Computed values

Crystal & System & Method & Remark & Isotropic ⁶⁹Ga hyperfine coupling a [MHz] & Axial ⁶⁹Ga hyperfine coupling b (A∥ = a + 2b) [MHz] \\
\hline
monoclinic gallium sesquioxide & defect pair of lithium replacing gallium and zinc replacing gallium (Li_Ga–Zn_Ga), charge 0, spin 1/2, on the Ga site with 4 O at a mean 1.84 Å and the Ga site with 4 O at a mean 1.84 Å, about C1 symmetry, nucleus: Ga with 6 O at 1.96 to 2.09 Å, 3.28 Å from the atom with the most spin & PBEsol on HSE06 geometries & the isotropic part lacks core polarization & -29.4 & -0.44 \\
gallium mononitride & defect pair of calcium replacing gallium and iron replacing gallium (Ca_Ga–Fe_Ga), charge -1, spin 5/2, about Cs symmetry, nucleus: Ga with 4 N at 1.89 to 1.97 Å, 3.29 Å from the atom with the most spin, mean of 2 alike & r2SCAN on HSE06 geometries & the isotropic part lacks core polarization; in a test radical the isotropic part was over 25% off the all-electron value & 8.38 & 0.87 \\